r²SCAN+U run on Al2MoO6 (space group P42/mnm, No. 136) finished: specific capacity Q at full Li insertion = 206 mAh/g
r2SCAN meta-GGA run on CaV4O9 (space group P4/n, No. 85) finished: specific capacity Q at full Li insertion = 258 mAh/g